α-cristobalite SiO2(101) with 4.9 single silanols per nm², surface O atom (bonded to Si, and to Si of the adsorbate; level with the adsorbate-free surface's top heavy atom) beside the adsorbed product of the step O-H* + SiMe3(NEt2) → O-SiMe2(NEt2)* + CH4, coverage 0.61 per nm² | HSE06 ΔSCF on r²SCAN+rVV10 geometries (remark: its lab check passed, but had no case like this; the product may have lower forms) | binding energy E_b of the oxygen 1s level with respect to the vacuum level of the surface without adsorbates (calibrated to one measured line): 537.55 eV | O 1s BE shift from the substrate signal: -0.41 eV
elementary step Mo(HCl)NCl₂* → MoNCl₂* + HCl* on the Mo/N termination of β-Mo₂N(001) | harmonic transition-state theory on optB88-vdW//rev-vdW-DF2 (remark: the same calculation in rev-vdW-DF2 missed its lab check on barriers; a bond is so stretched that an adsorbate may be little more than its pieces) | log10 of the forward rate coefficient in s⁻¹ at 200 °C: 11.9 | log10 of the forward rate coefficient in s⁻¹ at 300 °C: 12.0 | log10 of the forward rate coefficient in s⁻¹ at 400 °C: 12.1
amorphous InGaZnO_x (In/Ga/Zn molar ratio 5/1/3), O atom (bonded to 1 In, 1 Ga and 1 Zn; 3.36 Å from the defect) at an O vacancy (charge 0; the missing O was bonded to 2 In, 1 Ga and 1 Zn; nearest metals Ga at 1.8 Å, In at 2.1 Å, In at 2.1 Å, Zn at 2.5 Å and Ga at 3.5 Å) | HSE06 on r²SCAN geometries (remark: such values missed their lab check; a learned potential made the glass) | ¹⁷O quadrupolar coupling constant C_Q: 5.30 MHz
aqueous conversion of [Bi(C2H5NO2)(OH)(H2O)3]²⁺ (distorted pentagonal pyramidal, singlet, ligand bound by 2 carboxyl O, protonated at amine N) to [Bi(C2H5NO2)(OH)(H2O)3]²⁺ (square pyramidal, singlet, ligand bound by 1 carboxyl O, protonated at amine N), ligand, in any protonation state: glycinate | r²SCAN-D4/SMD//B3LYP-D4 with no outer waters (remark: not checked against measurements) | ΔG°(25 °C): 7.8 kJ mol⁻¹
amorphous indium gallium oxide with an atomic In:Ga ratio of 3:1, In atom (bonded to 5 O and 1 H; to 6 O without the defect; 2.23 Å from the defect) at an O vacancy holding one H (charge +1; as H on metal; the missing O was bonded to 3 In and 1 Ga; nearest metals In at 2.0 Å, In at 2.2 Å, In at 2.3 Å, Ga at 2.9 Å and In at 3.7 Å) | DFT (r2SCAN) (remark: such values missed their lab check, which had only other elements; a learned potential made the glass) | quadrupole coupling constant C_Q of ¹¹⁵In: -124 MHz | quadrupolar asymmetry parameter η_Q: 0.87
Ru(acac)3 on the bare copper (111) surface, coverage 0.67 per nm², intact | vdW-DF2 | shortest O-Cu bond length between adsorbate and surface: 2.14 Å
exchange reaction BBr₃(g) + Zn(C₂H₅)₂(g) → BBr₂CH₂CH₃(g) + Zn(C₂H₅)Br(g) | ωB97X-D3(BJ) | B-C distance (new bond, first product): 1.56 Å | Mayer bond order (MBO) of the newly formed B–C bond in the first product: 1.17 | Hirshfeld atomic charge of boron in product 1: 0.14 e | Zn-Br bond length in the second product (bond formed by the reaction): 2.24 Å | Zn-Br Mayer BO (bond formed, product 2): 1.04 | Zn Hirshfeld charge (product 2): 0.48 e
Ti(NEt2)4 adsorbed on bare C54-TiSi2(001), coverage 0.64 per nm², intact | rev-vdW-DF2 (remark: not checked against measurements; the thin slab distorts; the surface is metastable, as it has a lower form) | E_slab+ads − E_slab − E_ads,free: -1.78 eV
aqueous conversion of [Cu(C2O4)(H2O)]⁻ (distorted T-shaped, singlet, ligand bound by 2 carboxyl O) to [Cu(C2O4)(H2O)2]⁻ (T-shaped, singlet, ligand bound by 1 carboxyl O), balanced by liquid water; ligand, in any protonation state: oxalate | PBE0-D3(BJ)/SMD//B3LYP-D4 with no outer waters (remark: not checked against measurements) | ΔG°(25 °C): 20.0 kJ mol⁻¹
(Lu, H) co-doped anatase TiO₂ (1 Lu_Ti + 1 H_i in 8 f.u.), lowest arrangement found, stress-free, space group Cm, the ideal anatase cell's axes a ≤ b | r²SCAN+rVV10 (remark: not checked against measurements) | cell length a: 3.783 Å | b-axis length: 3.812 Å | cell parameter along the c axis: 9.890 Å | V_f.u.: 35.65 Å3 | maximum deviation of the cell angles from 90°: 0.3 deg
SiH2 adsorbed on bare anatase TiO2(101), coverage 0.86 per nm², intact | rev-vdW-DF2//r²SCAN+rVV10 (remark: not checked against measurements; the gap nearly closes, so it's sensitive to the cell and method) | E_slab+ads − E_slab − E_ads,free: -3.78 eV
aqueous [SnF(OH)₄(H₂O)]⁻/[SnF(OH)₂]⁻ redox couple (reduction consumes 2 H⁺ and 2 e⁻ and releases 3 H₂O) | r²SCAN-D4/SMD//B3LYP-D4 with 12 explicit outer waters (remark: the method's mean absolute error on like measurements is 0.30 V) | standard electrode potential relative to the standard hydrogen electrode (SHE): -0.05 V
orthorhombic Si₂N₂O (No. 36), substitutional carbon impurity at the nitrogen site, charge 0, C1 symmetry | PBEsol at r²SCAN's lattice | average C–Si bond length over 3 bonds to the defect C: 1.805 Å
fragmentation of gaseous SiF₂(OH)₂⁺ to SiF(OH)₂⁺ and a neutral F atom | ωB97M-V//ωB97X-D3(BJ) (remark: not checked against measurements) | dissociation energy at 0 K: 2.41 eV
diamond cubic Si, zinc–nickel defect pair (Zn_Si–Niᵢ), net spin 2 μB at charge 0 and 1 μB at charge -1 | HISS (remark: the spin is unsure) | total mass-weighted distortion ΔQ (0/-1): 1.90 amu^½ Å | max. atomic displacement, 0/-1: 0.15 Å
low-density amorphous InGaZnO₄ (5.24 g/cm³), O atom (bonded to 2 In and 2 Zn; 3.38 Å from the defect) at an O vacancy (charge 0; the missing O was bonded to 2 In and 1 Zn; nearest metals In at 1.8 Å, Zn at 2.1 Å, In at 2.5 Å, Ga at 3.1 Å and Ga at 3.6 Å) | DFT (r2SCAN) (remark: such values missed their lab check; a learned potential made the glass; the sign means little, as η is near 1) | ¹⁷O quadrupolar coupling constant C_Q: 2.09 MHz | quadrupolar asymmetry parameter η_Q: 0.99
cubic AlAs, substitutional zinc impurity at the aluminum site, charge -1 | hybrid DFT (HSE06) | diagonal element of the isotropic on-site force-constant matrix of Zn: 6.7 eV/Å²
amorphous Si₃N₄ functionalized with fluorine at 4.3 atoms/nm² and NH at 4.3 groups/nm², (cyclopentadienyl)tris(dimethylamido)hafnium adsorbed, 1.16 nm² cell, gas at 10 Pa | transition-state theory on HSE06-D3(BJ)//r²SCAN+rVV10 (remark: not checked against measurements; one patch of a glass that a learned potential made; the adsorbed molecule has a nearly broken bond; the slab has a lower form) | log10 of the fractional coverage of physisorbed or chemisorbed intact molecules in equilibrium with the gas at 250 °C, not counting reactions: -8.1
α-AlF3 (R-3c), S on F's site | hybrid DFT (HSE06) (remark: this charge state isn't settled) | S–Al nearest-neighbour bond length for charge 0: 2.22 Å | magnitude of the S displacement from its lattice site for defect charge 0: 0.72 Å | S–Al nearest-neighbour bond length for charge -1: 2.14 Å | magnitude of the S displacement from its lattice site for defect charge -1: 0.74 Å
amorphous InGaZnO_x (In/Ga/Zn molar ratio 2/1/3), Zn atom (neighbours O at 1.96, 1.99 and 2.08 Å; H at 1.61 Å; nearest metal Zn at 2.89 Å; 1.61 Å from the defect) at an O vacancy holding one H (charge -1; as H on metal; the missing O was bonded to 1 In and 2 Zn; nearest metals Zn at 1.9 Å, Zn at 2.2 Å, In at 2.4 Å, In at 2.8 Å and Zn at 3.1 Å) | DFT (r2SCAN) (remark: such values missed their lab check; a learned potential made the glass; it may ionize in a larger cell; metals trap two of the electrons, and in HSE06 such forms are almost never as stable as charge +1) | ⁶⁷Zn C_Q: 22.7 MHz | quadrupolar asymmetry parameter η_Q: 0.79
[VO₂(C₄H₄O₆)(H₂O)]- in aqueous media, distorted trigonal bipyramidal, singlet, ligand bound by 1 alcohol O and 1 carboxyl O, protonated at alcohol O and carboxyl O; ligand, in any protonation state: L-tartrate | ωB97M-V/SMD//B3LYP-D4 with no outer waters | ε_HOMO: -9.928 eV | ε_LUMO (orbital may be diffuse): 0.103 eV | continuum solvation energy: -312.9 kJ mol⁻¹ | molecular dipole moment referenced to the center of mass: 11.54 D
substitutional W on the Rh site at the Σ3 (112)[11̄0] symmetric tilt grain boundary of CsCl-type RhAl, substituting on the most compressed Rh site, one solute atom per 0.87 nm² | DFT (r2SCAN) (remark: not checked against measurements) | segregation energy from substitutional solution in the RhAl bulk (negative when the solute is bound): 0.20 eV
CO on Mo(110) | detailed balance with unit sticking on r²SCAN+rVV10//rev-vdW-DF2 (remark: the same calculation in rev-vdW-DF2 missed its lab check on binding energies) | log10 of the thermal desorption rate constant k_des in s⁻¹ at 200 °C: -6.7 | log10 of the thermal desorption rate constant k_des in s⁻¹ at 300 °C: -2.8 | log10 of the thermal desorption rate constant k_des in s⁻¹ at 400 °C: -0.1
amorphous gallium zinc oxide with an atomic Ga:Zn ratio of 5:1, Ga atom (bonded to 5 O at 1.84 to 2.14 Å), defect-free, quenched sample 1 | DFT (r2SCAN) (remark: such values missed their lab check; a learned potential made the glass; the sign means little, as η is near 1) | ⁷¹Ga NMR quadrupolar coupling parameter C_Q: 14.9 MHz | quadrupolar asymmetry parameter η_Q: 1
the gas-phase dissociative ionization e⁻ + InMe2(SMe) → InMe(SMe)⁺ + CH3 + 2 e⁻ | PBE0-D3(BJ)//ωB97X-D3(BJ) (remark: not checked against measurements) | thermochemical threshold at 0 K: 8.88 eV
gaseous AlH(OSiH3)⁻, singlet, anion of: hydrido(siloxo)aluminium | ωB97X-D3(BJ) | zero-point energy: 0.933 eV | minimum harmonic frequency ω_min: 142 cm⁻¹ | highest harmonic frequency: 2188 cm⁻¹
cleavage of a bond to H in BH₂N(C(CH₃)(NCH₃))(CH₃)* forming BHN(C(CH₃)(NCH₃))(CH₃)* and H* on ruthenium (101̄5) | RPBE//rev-vdW-DF2 | intrinsic activation energy of the surface step, from the adsorbed reactant: 0.14 eV | apparent activation energy relative to the gas-phase reactant: -1.39 eV
an adlayer of Al(CH3) on Al-terminated RuAl(100), 1.07 nm² cell | rev-vdW-DF2 (remark: not checked against measurements; at best metastable in rev-vdW-DF2) | average formation energy per adsorbed species at 11.2 per square nanometre, referred to solid aluminum and the gases CH₄ and H₂: 0.76 eV
regular Si-O bond near the interface of SiO2 on the polar faces of GaN, 1.3 Å into the amorphous SiO2 from interface 1, the Ga face, (0001), of GaN against SiO2, total charge 0, reaction: among the atoms of Si-O + H2, a step that breaks Ga-O and H-H and forms Ga-H and O-H | HISS + transition-state theory with a kT/h prefactor (remark: one path at one site in one model; a more direct path may be much lower; not checked against measurements) | log10 of the ZPE-corrected forward rate constant in s⁻¹ at 125 °C: -21.9 | log10 of the ZPE-corrected forward rate constant in s⁻¹ at 400 °C: -7.4 | zero-point-corrected log10 of the reverse reaction rate in s⁻¹ at 125 °C: -19.0 | zero-point-corrected log10 of the reverse reaction rate in s⁻¹ at 400 °C: -5.7
aqueous Si–O hydrolysis (cluster: Si(OH)₂F-OSiH₃, model for: SiO₂, reagent: H2O, assisting species: H₂SO₄), 3 further explicit waters, etchant at 1 mol/L, its parts already together, associative path | r²SCAN-D4/SMD//B3LYP-D4 (remark: this method missed its lab check) | fourth transition-state free energy with respect to infinitely separated reactants (silicon–oxygen bond cleavage, 25 °C): 62.1 kJ mol⁻¹ | relative free energy of the product complex (PC) at 25 °C, with the sum of the isolated reactants set to zero: 25.1 kJ mol⁻¹
CoSi₂(111) (bare, Si-Co-Si termination), surface Co atom (bonded to 7 Si, and to 2 C of the adsorbate; 0.4 Å below the adsorbate-free surface's top heavy atom) beside intact adsorbed CpH, coverage 0.91 per nm² | PBEsol ΔSCF on r²SCAN+rVV10 geometries (remark: its lab check passed, but had no case like this) | Co 2p3/2 BE shift from the substrate signal: -0.08 eV
CH₃CH₂CH₂C_ads → CH₃CH₂CHC_ads + H_ads on aluminum-terminated theta-phase CuAl₂(001) | harmonic transition-state theory on rev-vdW-DF2 (remark: this method missed its lab check on barriers; the surface itself rearranges) | log10 of the forward rate coefficient in s⁻¹ at 200 °C: 2.5 | log10 of the forward rate coefficient in s⁻¹ at 300 °C: 4.4 | log10 of the forward rate coefficient in s⁻¹ at 400 °C: 5.7 | base-10 logarithm of the per-site reverse rate constant in s⁻¹ at 300 °C and unit coverages: 8.2